Computed values

1. KNaTaAsO₆ (F4̄3m): r2SCAN alloy formation enthalpy from the R3̄ parent compounds Na₂TaAsO₆ and K₂TaAsO₆ 10.95 meV/atom